We ran rMS-RPBEl on a neutral Au vacancy (4-fold site) in AlAu4P10 (R3m, no. 160) (30-atom cell, from the pure elements) (remark: doubtful: it includes the strain energy of another functional's geometry) and found that its formation energy is 1.16 eV. When a neutral Pd vacancy (site 1 of 5) in BiPd12Sn3 (P4/mmm, no. 123) (32-atom cell) is calculated with r²SCAN, the DOS within ~0.4 eV of E_F is 0.310 states/eV per atom. We ran vdW-DF2 on AlSY3 (R-3m, no. 166) and found that its cell volume per atom is 28.6 Å³/atom. When a neutral In vacancy in Ta2NbIn2S6 (C2) (33-atom cell) is calculated with optB88-vdW, the DOS within ~0.4 eV of E_F is 0.359 states/eV per atom. We ran DFT-LDA on Se substituting for As in AsBr2Ca3Cl (P4/mmm, no. 123) (1 in 4) and found that its calculated largest energy gap near the Fermi level is 1.720 eV and its calculated HOMO-LUMO energy gap ΔE_HL is 0.000 eV. We ran r²SCAN on Cu2Hf3Zn3 (P-62m, no. 189) and found that its DOS within ~0.4 eV of E_F is 0.736 states/eV per atom. When a neutral Zn interstitial in La2MgPt3Zn4 (P-4m2, no. 115) (30-atom cell, from the pure elements) is calculated with r²SCAN, the formation energy is 0.90 eV. When FePt5 (P-62m, no. 189) is calculated with v2-sregTM, the net spin moment is 0.86 Bohr magnetons per atom. When P substituting for C (next to 3 Ti and 3 W) in C5Ti2WZr2 (R3m, no. 160) (1 in 20) is calculated with GGA-PBEsol, the DOS within ~0.4 eV of E_F is 0.211 states/eV per atom. We ran mBEEF on a neutral Zr antisite on the Hf site (site 1 of 2) in Al4C6Hf2Zr (R3m, no. 160) (52-atom cell, from the pure elements) (remark: doubtful: it includes the strain energy of another functional's geometry) and found that its formation energy is 0.07 eV. When Cu2Sn (P4/nmm, no. 129) is calculated with r²SCAN, the lattice parameter a is 3.904 angstrom and the lattice constant c is 6.177 angstrom. When BaScCuSe3 (Cmcm) is calculated with HSE, the calculated largest energy gap near the Fermi level is 1.482 eV and the calculated HOMO-LUMO energy gap ΔE_HL is 1.482 eV. We ran HSE on CoPTe (Pbca, no. 61) and found that its Hill-averaged shear modulus G_H is 104.8 GPa, its VRH-averaged elastic modulus E is 243.7 GPa, its Poisson's ratio (Voigt–Reuss–Hill average) is 0.163, its speed of sound (longitudinal, polycrystalline) is 6.001 km s⁻¹, its polycrystalline transverse sound velocity is 3.808 km s⁻¹ and its elastic-constant Debye temperature T_D is 488.1 K. We ran r²SCAN on a CoMoRh2(100) slab (I4/mmm, no. 139) (3.8 Å film) and found that its net spin moment is 0.48 Bohr magnetons per atom. When a neutral Ge antisite on the Rh site (site 3 of 3) in Ge4Rh5Sr2 (Fmmm, no. 69) (33-atom cell, from the pure elements) is calculated with GGA-PBEsol, the formation energy is 2.09 eV. We ran HSE on a BiFrPb(010) slab (Imm2, no. 44) (14.3 Å film) and found that its average nearest-neighbor distance ⟨d_NN⟩ is 3.430 angstrom, its separation of the film's two opposite outermost atomic planes is 14.07 angstrom and its shortest interatomic contact is 3.018 angstrom. We ran HSEsol on Ta substituting for Ca in CaCu2O3 (Pmmn) (1 in 8) and found that its DOS within ~0.4 eV of E_F is 0.174 states/eV per atom. When an AgIn8(110) slab (I4/mmm, no. 139) (13.9 Å film) is calculated with PET-MAD-S 1.6 (machine-learned potential), the γ_surf is 0.34 J/m2. We ran PET-OMat-S (machine-learned potential) on a neutral Ir vacancy (site 2 of 3) in Ti6WIr5 (Cmmm) (36-atom cell, from the pure elements) and found that its formation energy is 2.26 eV. We ran TM on a Rh3Ta(0001) slab (P63/mmc, no. 194) (8.8 Å film) (remark: doubtful: it includes the strain energy of another functional's geometry) and found that its γ_surf is 2.92 J/m2. When a neutral S vacancy (site 2 of 3) in AlGa7S3Se5 (P3m1, no. 156) (48-atom cell, from the pure elements) is calculated with r2SCAN+D3(BJ), the formation energy is 3.71 eV. We ran GGA-PBEsol on a two-dimensional (2D) nanosheet of AlAuBr3Cl (remark: doubtful) and found that its electron affinity is 3.44 eV. When neutral interstitial Li in As6BGa5 (Cm, no. 8) (72-atom cell, from the pure elements) is calculated with GGA-PBEsol (remark: doubtful), the formation energy is -0.08 eV. We ran r²SCAN on CoV7 (Im-3m, no. 229) and found that its lattice parameter a is 5.877 angstrom. We ran r²SCAN on Mg4N11PSc4Sn4 (P1, no. 1) (far pair) and found that its energy of the pair relative to the two isolated defects is -0.724 eV. When BaFeLaO6Sr (F-43m, no. 216) is calculated with HLE16 (remark: not the ground state; doubtful), the directionally averaged hole effective mass (harmonic mean) is 2.237 m0. When Cr substituting for Ge in D03 Fe3Ge (1 in 8) is calculated with GGA-PBEsol (remark: doubtful), the DOS within ~0.4 eV of E_F is 0.897 states/eV per atom, the spin polarization P close to the Fermi level is 2.40 %, the M_tot per cell is 39.9 Bohr magnetons and the largest on-site spin moment is 2.628 Bohr magnetons. When the (11-20) surface of Rb2YScS4 (P-3m1) (7.8 Å film) is calculated with GGA-PBEsol, the calculated E_g^dir is 2.147 eV. When an Al2GaMg2(100) slab (P2/m, no. 10) (13.0 Å film) is calculated with HSE, the calculated E_gap is 0.00 eV. We ran r²SCAN on a CoIn5(100) slab (I4/mcm, no. 140) (10.4 Å film) and found that its electron work function is 4.08 eV. When Pb2SSeSn2Te2 (Pm, no. 6) is calculated with DFT-LDA (remark: doubtful: it includes the strain energy of another functional's geometry), the enthalpy of formation is -0.39 eV per atom. We ran optPBE-vdW on Au substituting for Cu in As4CuLa2Ni3 (P-4m2, no. 115) (1 in 4) (remark: doubtful: it includes the strain energy of another functional's geometry) and found that its substitution energy E_sub is 0.37 eV.